Formula  Space group  Case  Theory  Theoretical widest gap near the Fermi level [eV]  Theoretical gap between filled and empty levels [eV]
orthorhombic SnAl$_{4}$O$_{7}$  Pmn2$_{1}$, no. 31  O-site S (site 4 of 4), 1 in every 28 substituted  AM05  3.546  3.546
monoclinic CaGaI$_{3}$  C2/m, no. 12  neutral missing Ga atom, 30-atom simulation cell  HSE  3.620  0.000
Cd5HgSe5Te  Cm  neutral Se vacancy (site 3 of 5), 36-atom cell  MVS  1.724  1.724
rhombohedral Fr$_{3}$Cu$_{3}$As$_{2}$  R-3m, no. 166  neutral missing Cu atom, 32-atom simulation cell  r2SCAN+rVV10  1.021  0.000